First-principles data

## NbOI2-type monolayer NbOI2, -2% uniaxial strain along the halogen-bridged axis, other axis clamped, relaxed from a polar start
r²SCAN results
remark: not checked against measurements
valence band maximum relative to the vacuum above: -5.551 eV
conduction band minimum relative to the vacuum above: -4.343 eV